First-principles data

Q: What does r2SCAN molecular dynamics give for the recoil ejection of AlCl2 from the surface of rearranged amorphous Al₂O₃ with OH, then modified by replacing OH with Cl (5.4 per nm²) (single trajectory, recoil energy 23.68 eV, whole AlCl₂ group kicked along the outward surface normal, 2 Al–O bonds to the surface, group's Al atom 1.77 Å below the topmost atom, 1.11 nm² cell, 0 K) (remark: a learned potential made the glass)?
A: The AlCl<sub>2</sub> kinetic energy perpendicular to the surface at 7.9 fs is 22.38 eV, the AlCl<sub>2</sub> kinetic energy perpendicular to the surface at 15.9 fs is 20.18 eV, the AlCl<sub>2</sub> kinetic energy perpendicular to the surface at 24.04 fs is 18.16 eV, the AlCl<sub>2</sub> kinetic energy perpendicular to the surface at 32.35 fs is 16.45 eV, the AlCl<sub>2</sub> kinetic energy perpendicular to the surface at 40.85 fs is 14.90 eV and the AlCl<sub>2</sub> kinetic energy perpendicular to the surface at 51.08 fs is 13.14 eV.